monoclinic ZrO2, Te_{O} center, O site, CN = 3 (Zr), d_avg = 2.09 Å, M = 0 μB (q = +8), 1 μB (q = +7) by DD-r2SCAN (remark: it has rearranged away from the named sites; one charge is never the lowest (negative U); an unsure charge correction) => transition level (8+/7+) above Ev 2.17 eV, transition level (8+/7+) below Ec 3.84 eV
underdense amorphous InGaZnO4 of density 5.24 g/cm³, O atom (bonded to 1 In, 1 Ga and 1 Zn; 2.75 Å from the defect) at an O vacancy (charge +2; the missing O was bonded to 1 Ga and 2 Zn; nearest metals Zn at 1.9 Å, Zn at 2.0 Å, Ga at 2.2 Å, Zn at 3.3 Å and Ga at 3.5 Å) by DFT (r2SCAN) (remark: such values missed their lab check; a learned potential made the glass) => ¹⁷O quadrupole coupling constant (C_Q) 5.94 MHz, quadrupolar asymmetry parameter ηQ 0.23
reaction Ir(hfac)(CO)2* + H* → Ir(CO)2* + Hhfac* on Ir(111), Hhfac: hexafluoroacetylacetone (enol), hfac: hexafluoroacetylacetonate by rev-vdW-DF2 (remark: this method puts whole depositions too far uphill) => reaction energy at infinite separation of the adsorbed species 0.12 eV
an O vacancy with added N near the interface of amorphous Al2O3 on amorphous InGa3Zn2O8, 0.4 Å into the amorphous Al2O3 from interface 2 by HISS (remark: one site in one model; includes a wider rearrangement of the stack; a lower structure may be missing; not checked against measurements) => N binding energy at fixed charge state q = +2 (free-atom reference, positive = bound) 2.96 eV, energy gain on capture of a free N atom (positive if bound), Fermi level at the a-InGa3Zn2O8 conduction band minimum 5.22 eV